Computed values

1. Nb2InC MAX phase in P63/mmc, (0001) surface: r²SCAN (remark: on the Nb side of (0001), nearest to Nb) kinetic barrier to dissociation of surface-bound H2O with the r2SCAN meta-GGA 0.30 eV, r2SCAN transition-state energy for H2O dissociation -0.45 eV
2. Pr5Pt2Bi in I4/mcm: GGA-PBEsol ΔEf -0.80 eV per atom
3. GeSi4H2 in No. 164: r2SCAN+D4 E 68 GPa
4. NbZnGaAl in No. 47: r²SCAN ΔEf -0.29 eV per atom
5. ilmenite-type CaPbO3 in R-3: r²SCAN theoretical density 6.78 g/cm3, energy relative to competing phases -20 meV per atom, E_coh 4.65 eV per atom
6. CaPdCu4 in F-43m: r²SCAN ΔEf -0.21 eV per atom
7. AcHfN2 in No. 166: r²SCAN theoretical density 11.83 g/cm3, energy relative to competing phases 52 meV per atom, E_coh 6.42 eV per atom, total density of states (TDOS) at EF 0.26 per eV per atom
8. Zn2Be8Se7S3 in No. 1: G0W0 with spin-orbit coupling theoretical electronic band gap 4.19 eV
9. Sr3Al10Si2(10-2) surface in No. 12: r²SCAN WF 3.81 eV
10. Ba4ErRu3O12 in No. 12, neutral oxygen vacancy, O-rich chemical potentials: r²SCAN energy of formation 3.57 eV
11. BaBeO2 in No. 64: r2SCAN+rVV10 B0 112 GPa
12. Rb3Mg3CH3Br8 in No. 40: r2SCAN+rVV10 ΔEf -1.43 eV per atom
13. LuHfTaN4 in No. 14: r²SCAN rigidity modulus 123 GPa, E 301 GPa
14. NiAuSn8 in C222, (010) surface: RPBE adsorption energy of atomic carbon at the GGA-RPBE level 4.15 eV, adsorption energy of CH3 calculated with the RPBE functional 1.34 eV, E_ads(C) − E_ads(CH3) (RPBE) 2.81 eV
15. TaMoSi2N5 in P3m1: r²SCAN theoretical density 6.93 g/cm3, energy relative to competing phases 66 meV per atom, E_coh 6.30 eV per atom, total density of states (TDOS) at EF 0.05 per eV per atom
16. Ni2Ir5Au2 in P-3m1, (0001) surface, slab: large: r²SCAN Ead of H using r²SCAN 0.41 eV, Ead of O using r²SCAN 3.00 eV, r²SCAN adsorption energy difference ΔE_H* − ΔE_O* -2.59 eV
17. K3TlPt2Te4 in No. 5: r2SCAN+rVV10 average volume per atom 31.4 A^3/atom
18. LiFeAs2O7 in No. 5: r2SCAN+U total magnetic moment per atom 0.00 μB per atom
19. epsilon1-Cu3Ge: HSE theoretical density 8.57 g/cm3
20. Ho2Zn6Si3 in No. 189: r²SCAN ΔEf -0.41 eV per atom
21. Li3YAu12 in No. 229: r²SCAN ΔEf -0.41 eV per atom
22. Cs2Rb2PdTe2Cl2 in No. 65, hydrogen interstitial: r2SCAN+rVV10, against HSE06's band edges deepest defect level measured from the nearest band edge 0.47 eV, EC − ED 0.84 eV, acceptor ionisation energy (EA − EV) 1.04 eV, E_f(H_i⁺, EF = E_VBM) 1.33 eV
23. HfZr3TiTcSe12 in No. 1: r2SCAN+rVV10 lowest energy among non-FM spin configurations, referenced to FM -29 meV per magnetic atom
24. AgCu3O4(001) surface in No. 10: r²SCAN specific surface energy 0.41 J/m2